H2 S1 Th1 (Pmmn, #59) was studied in derived from our DFT code (r2SCAN), and from the RPA on the lowest face (on RPBE's orbitals, with r2SCAN's relaxation), where its RPA-based ideal brittle fracture toughness K_G equals 0.46 MPa √m. cubic BaSnO3 (Pm-3m) was studied in derived from our DFT code (r2SCAN), and from the RPA on the lowest face (on RPBE's orbitals, with r2SCAN's relaxation), where its RPA-based ideal brittle fracture toughness K_G equals 0.83 MPa √m. Within derived from our DFT code (r2SCAN), and from the RPA on the lowest face (on RPBE's orbitals, with r2SCAN's relaxation), Al1 O3 Si1 (P-31m, #162) is found to have a RPA-based ideal brittle fracture toughness K_G of 0.87 MPa √m. Within derived from VASP (r2SCAN), and from the RPA on the lowest face (on RPBE's orbitals, with r2SCAN's relaxation), zinc-blende BeS (F-43m) is found to have a RPA-based ideal brittle fracture toughness K_G of 0.52 MPa √m. Within derived from our DFT code (r2SCAN), and from the RPA on the lowest face (on RPBE's orbitals, with r2SCAN's relaxation), BaSrHf2O6 (P4/mmm) is found to have a RPA-based ideal brittle fracture toughness K_G of 0.84 MPa √m.